Al2BaSiSn (P3m1, trigonal); LDA; D(E) averaged from about 0.2 eV below to about 0.2 eV above EF: 0.256 states/eV per atom
CdSnZn2Te4 (I-4), -1.5% uniaxial strain along [001]; PET-OMat-S (machine-learned potential); mean atomic volume: 35 A^3/atom
Co3Ir5Nb4 (P2/m, monoclinic); PBEsol; mean Co–neighbor distance (6 nearest neighbors): 2.440 Å; mean Ir–neighbor distance (6 nearest neighbors): 2.511 Å
Zn2Si (Fm-3m); LDA; mean atomic volume: 16 A^3/atom